Calculated properties

monoclinic Sn₂PtS₃Se₃ in Cm, (001) in-plane biaxial strain of -1%; DFT (LDA) (remark: doubtful: it relaxed to a cell whose proportions differ from the given one's by over 8%); volume 21.2 Å3/atom
CaCu4Bi2 in R-3m; r²SCAN+SOC; volume 19.5 Å3/atom
monoclinic K₂SnCl₂I₄ in C2/m; PBE0; volume 39.3 Å3/atom
monoclinic NaAg₂AuS₂ in C2/m; DFT-r2SCAN; volume 25.3 Å3/atom
orthorhombic BeCdSeTe in Pmm2, (100) in-plane biaxial strain of +1.5%; DFT (LDA); volume 24.6 Å3/atom
hexagonal Nb₄AlGeC₂ in P6̄m2; SG4; volume 14.1 Å3/atom
orthorhombic BeZn₃SeTe₃ in Pmm2; vdW-DF3-opt2; volume 25.4 Å3/atom
tetragonal Ru₂AgNi in P4mm; DFT-PBEsol; volume 13.5 Å3/atom